Relaxed structures from a DFT study of Si on Ge's site next to a vacancy of Ge in GeO2 (P42/mnm)

They can include metastable forms, forms that only their symmetry keeps from distorting, and reference structures, such as a clean host or a free molecule. Many lattices were held, and may come from another functional. Learned potentials proposed many of the starting structures, and made any amorphous part.

A supercell with the defect (46 Ge, 96 O and 1 Si atoms, charge -2, net moment 2 μB), relaxed in HSE06:
143
Lattice="0 8.8233 8.6103 8.8233 0 -8.6103 0 8.8233 -8.6103" pbc="T T T"
O 7.482 7.461 -14.363
Ge 8.773 8.885 -14.425
O 7.982 5.266 -12.926
O 5.277 7.976 -12.922
O 7.961 9.69 -12.904
O 7.47 7.469 -11.49
Ge 4.413 8.804 -11.475
O 5.763 10.168 -11.472
O 7.474 11.884 -11.474
O 7.963 5.273 -10.052
Ge 6.616 6.616 -10.05
O 5.269 12.377 -10.059
O 5.263 7.948 -10.03
O 3.575 9.646 -10.042
O 7.974 9.672 -10.049
Ge 6.616 11.033 -10.039
O 8 14.073 -10.044
O 7.434 3.094 -8.609
Ge 4.393 4.429 -8.598
Ge 8.815 4.397 -8.61
O 5.763 5.763 -8.607
O 7.478 7.467 -8.614
Ge 4.392 8.806 -8.595
O 1.43 10.215 -8.589
O 5.771 10.166 -8.61
O 7.482 11.877 -8.607
Ge 4.413 13.234 -8.611
O 3.035 7.442 -8.51
Ge 6.695 2.138 -7.159
O 5.244 3.569 -7.177
O 3.528 5.298 -7.163
O 7.968 5.281 -7.176
Si 2.276 6.564 -7.182
Ge 6.625 6.613 -7.17
O 5.294 7.963 -7.177
O 3.602 9.681 -7.16
O 7.974 9.67 -7.172
Ge 2.195 11.024 -7.212
Ge 6.619 11.025 -7.175
O 5.279 12.367 -7.16
O 7.964 14.059 -7.172
Ge 6.634 15.474 -7.224
O 7.944 0.891 -7.106
O 0.909 7.727 -7.028
O 1.379 5.791 -5.822
O 3.093 7.414 -5.804
O 1.373 10.156 -5.757
O 3.058 11.879 -5.752
Ge 8.818 13.227 -5.753
O 5.773 14.593 -5.759
O 5.716 1.385 -5.718
O 3.056 3.059 -5.73
O 7.434 3.112 -5.713
Ge 4.417 4.406 -5.739
Ge 8.814 4.416 -5.737
O 5.764 5.764 -5.73
O 7.472 7.466 -5.73
Ge 4.416 8.803 -5.749
O 5.779 10.158 -5.732
O 7.484 11.864 -5.729
Ge 4.43 13.226 -5.745
Ge 2.205 2.202 -4.281
Ge 6.611 2.209 -4.297
O 0.865 3.577 -4.312
O 5.253 3.564 -4.29
O 3.542 5.266 -4.312
O 7.98 5.277 -4.293
Ge 6.619 6.619 -4.283
Ge 2.197 6.651 -4.345
O 0.846 7.984 -4.335
O 5.26 7.965 -4.304
O 3.549 9.657 -4.319
O 7.987 9.65 -4.284
Ge 2.205 11.02 -4.329
Ge 6.638 10.992 -4.298
O 0.845 12.363 -4.313
O 5.277 12.38 -4.3
O 3.568 14.083 -4.32
Ge 2.216 15.43 -4.299
Ge 6.621 15.444 -4.331
Ge 0.012 4.423 -2.871
Ge 4.398 4.413 -2.865
O 1.344 5.782 -2.898
O 5.768 5.764 -2.856
O 3.045 7.483 -2.892
O 7.455 7.482 -2.856
Ge 0.001 8.823 -2.892
Ge 4.4 8.825 -2.872
O 1.356 10.175 -2.878
O 5.726 10.194 -2.872
O 3.059 11.881 -2.882
O 7.476 11.877 -2.863
Ge 0.016 13.23 -2.867
Ge 4.394 13.252 -2.875
O 1.392 14.527 -2.886
O 5.767 14.586 -2.882
O 3.108 16.257 -2.88
O 3.052 3.048 -2.848
O 7.997 9.835 -1.552
O 3.545 5.278 -1.455
O 0.898 16.73 -1.497
Ge 2.19 2.17 -1.384
O 0.853 3.583 -1.441
Ge 2.205 6.615 -1.448
Ge 6.633 6.621 -1.397
O 0.854 7.969 -1.445
O 5.228 7.971 -1.449
O 3.545 9.688 -1.435
Ge 2.204 11.031 -1.438
Ge 6.552 11.073 -1.421
O 0.867 12.372 -1.426
O 5.243 12.399 -1.437
O 3.554 14.104 -1.425
Ge 2.143 15.486 -1.41
O 3.112 3.113 -0.001
O 5.712 5.711 -0.001
O 1.346 5.768 -0.006
O 7.396 7.434 -0.018
O 3.051 7.474 -0.005
Ge 0.002 8.82 -0.002
Ge 4.417 8.821 -0.003
O 1.352 10.17 0.001
O 5.759 10.178 -0.007
O 3.054 11.888 0.005
Ge 0.028 13.259 0.01
O 1.419 14.563 0.079
O 0.84 3.58 1.444
O 3.556 5.268 1.45
Ge 2.21 6.609 1.436
O 0.854 7.968 1.438
O 5.238 7.981 1.443
O 3.545 9.682 1.432
Ge 2.207 11.022 1.443
O 0.855 12.359 1.443
O 1.354 5.759 2.871
O 3.06 7.471 2.871
Ge -0.001 8.821 2.888
Ge 4.406 8.833 2.873
O 1.354 10.173 2.882
O 0.871 7.946 4.29
O 3.547 9.667 4.317
Ge 0.08 8.727 5.805
O 1.343 10.181 5.751
